{"compound": "ScLa2Ga3", "space_group": "P4/mmm, tetragonal", "method": "AM05", "E_form [eV atom⁻¹]": -0.57}
{"compound": "NbRu2Cu", "space_group": "P4/mmm, tetragonal", "method": "r2SCAN meta-GGA", "E_form [eV atom⁻¹]": -0.11}
{"compound": "LaRh2SiAs", "space_group": "I4mm, tetragonal", "method": "PET-OMAD-S (machine-learned potential)", "E_form [eV atom⁻¹]": -1.06}
{"compound": "Li3PSe3S", "space_group": "Cm, monoclinic", "method": "SevenNet-0 (machine-learned potential)", "E_form [eV atom⁻¹]": -0.80}
{"compound": "PtVTe3S", "space_group": "P3m1, trigonal", "method": "HSE06+D3(BJ)", "E_form [eV atom⁻¹]": -0.64}
{"compound": "BaTaO3", "space_group": "Pm-3m, cubic", "method": "DFT (PBEsol)", "E_form [eV atom⁻¹]": -2.99}
{"compound": "Hf2RuRh", "space_group": "Fm-3m, cubic", "method": "PET-OMAD-S (machine-learned potential)", "E_form [eV atom⁻¹]": -0.79}
{"compound": "Rb3Sc2AlSb3H3", "space_group": "R3, rhombohedral", "method": "HSE06 hybrid DFT", "E_form [eV atom⁻¹]": -0.51}
{"compound": "CsGaC2S6", "space_group": "R-3, rhombohedral", "method": "DFT (PBEsol)", "E_form [eV atom⁻¹]": -0.17}
{"compound": "IrPtNi2Ge2", "space_group": "P4mm, tetragonal", "method": "HSE06 hybrid DFT", "remark": "doubtful: it includes the strain energy of another functional's geometry", "E_form [eV atom⁻¹]": -0.38}
{"compound": "ordered W0.5Mo2.5Pt", "space_group": "P-4m2, tetragonal", "method": "HSE06 hybrid DFT", "remark": "doubtful: it includes the strain energy of another functional's geometry", "E_form [eV atom⁻¹]": -0.05}
{"compound": "LaZn2Al2", "space_group": "I4/mmm, tetragonal", "method": "DFT-LDA", "remark": "doubtful: it includes the strain energy of another functional's geometry", "E_form [eV atom⁻¹]": -0.46}